First-principles data

Calculations on Al on Ti's site next to a vacancy of O in tetragonal SrTiO3 (I4/mcm) (charge +2, spin 1/2, on the O site with 4 Sr and 2 Ti at a mean 2.49 Å, about C1 symmetry, nucleus: O with 2 Ti at 1.93 to 2.00 Å and 3 Sr at 2.60 to 2.81 Å, 2.89 Å from the atom with the most spin, mean of 2 alike) with PBEsol on HSE06 geometries (remark: some of the distortion may be the host's own) yield an isotropic part of the ¹⁷O hyperfine tensor of -3.84 MHz, an anisotropic ¹⁷O hyperfine coupling constant b (A∥ = a + 2b) of -5.86 MHz, a quadrupolar coupling constant χ of oxygen-17 of -0.90 MHz and an atomic spin population (Voronoi partitioning) of 0.037 electrons. With RPBE, we obtain for C_Si at the NiSi2(111)/3C-SiC(111) coincidence interface with Si termination on both sides (solute coverage 1 atom per 1.13 nm², 9:13 coincidence cell, 13.9° rotation, SiC strained 2.9% and 2.9%) (remark: the same calculation in r2SCAN missed its lab check; an idealized interface, with no sites tried inside the SiC; the conductor would break within itself first; includes a transfer of charge that parted faces wouldn't have) an effect of solute on work of separation, per solute atom, Rice-Wang (positive = cohesion-enhancing, negative = embrittling), SiC-side fracture surface carrying the solute of -0.34 eV. With rev-vdW-DF2, we obtain for Ir(acac)(CO)2* → Ir(CH3C(O)CC(CH3)O)(CO)2* + H* on Ir(211) with an Si precoverage of 2.2 per nm² (1.82 nm² cell, acac: acetylacetonate) (remark: this method missed its lab check on clean surfaces' barriers) a forward activation barrier from the adsorbed reactant of 0.70 eV and an energy of the activated complex relative to the reactant in the gas phase of -2.68 eV. With LAK on r²SCAN geometries, we obtain for an O atom (bonded to 3 Ga; 2.77 Å from the defect) at interstitial H (charge -1; as a hydroxyl; nearest metals Ga at 2.4 Å, Ga at 2.6 Å, Ga at 3.0 Å, Ga at 3.4 Å and Ga at 3.4 Å) in Ga2O3 (amorphous) (remark: such values missed their lab check; a learned potential made the glass; metals trap two of the electrons; includes a lasting rearrangement of the glass) a ¹⁷O quadrupole coupling C_Q (eQV_zz/h) of 4.54 MHz. Calculations on a Ga atom (neighbours O at 1.90, 1.94, 1.95, 2.17 and 2.33 Å; H at 1.58 Å; nearest metal Ga at 2.96 Å; 1.58 Å from the defect) at an O vacancy holding one H (charge -1; as H on metal; the missing O was bonded to 4 Ga; nearest metals Ga at 1.4 Å, Ga at 1.8 Å, Ga at 2.3 Å, Ga at 2.5 Å and Ga at 3.3 Å) in amorphous In-Ga oxide (In:Ga = 1:5) with r2SCAN (remark: not checked against measurements; a learned potential made the glass; it may ionize in a larger cell; metals trap two of the electrons, and in HSE06 such forms are almost never as stable as charge +1; without the cell's charged background, about 0.2 eV higher per unit of positive charge; with the core hole its sign may differ) yield an initial-state chemical shift of the Ga 1s binding energy from its mean in the defect-free film of -0.59 eV and a Ga 1s binding energy shift in the initial-state approximation, relative to the same atom without the defect of -0.54 eV. With r2SCAN, we obtain for an O atom (bonded to 1 In and 3 Zn; 3.50 Å from the defect) at interstitial H (charge +1; as a hydroxyl; nearest metals Zn at 2.4 Å, Zn at 2.5 Å, Zn at 2.7 Å, In at 2.8 Å and Zn at 3.0 Å) in In-Zn-O in the amorphous phase (In:Zn at. ratio 1:3) (remark: not checked against measurements; a learned potential made the glass; without the cell's charged background, about 0.2 eV higher per unit of positive charge; with the core hole its sign may differ) an initial-state chemical shift of the O 1s binding energy from its mean in the defect-free film of 0.52 eV and an O 1s binding energy shift in the initial-state approximation, relative to the same atom without the defect of 0.08 eV. With PBEsol, we obtain for the band of the O-H stretch of weakly hydrogen-bonded OH bonded to two Zn (one mode per cell) at the reacting site after the step O-H* + HfCl4 → O-HfCl3* + HCl on a-InGaZnO4 with 6.9 surface OH sites per nm² (1.2 nm² supercell) (remark: one small patch, and a learned potential made the glass; the product may have lower forms) a mean length of the bonds involved in the stretch of 0.981 Å. With harmonic transition-state theory on optB88-vdW//rev-vdW-DF2, we obtain for CH3CH2I(ads) → CH3CHI(ads) + H(ads) on Mo(110) at a PF3 precoverage of 3.6 nm⁻² (1.12 nm² surface supercell) (remark: the same calculation in rev-vdW-DF2 missed its lab check on clean surfaces' barriers; the path may rise further; any barrier to entering the layer is left out; only an estimate, as no saddle converged; further bonds break past the saddle) a base-10 logarithm of the reaction probability per incident gas molecule at 300 °C, if not blocked by the layer of -1.5.